Computed values

the Ta-Nb-W-Co compound Ta2NbWCo2 (Fmm2, #42) was studied in r2SCAN, where its tantalum 5d occupation number per atom equals 4.0, its occupied Ta 5d band centre relative to EF equals -2.40 eV, its niobium 4d occupation number per atom equals 4.3, its occupied Nb 4d band centre relative to EF equals -2.40 eV, its tungsten 5d occupation number per atom equals 5.0 and its occupied W 5d band centre relative to EF equals -2.41 eV. Within r2SCAN, Y5Ga3 (C2/m) is found to have a mass density of 5.17 g/cm³. the rubidium potassium molybdenum selenide RbKMoSe4 (P2_1/m, #11) was studied in r²SCAN+rVV10, where its formation energy relative to the convex hull equals 4 meV atom⁻¹, its E_coh equals 3.62 eV/atom and its mass density equals 4.03 g/cm³. When YCuO2 (phase not stated) is measured, the optical gap is 3.5 eV. Within HSE06, 2H-YCuO2 is found to have a calculated electronic band gap of 3.95 eV.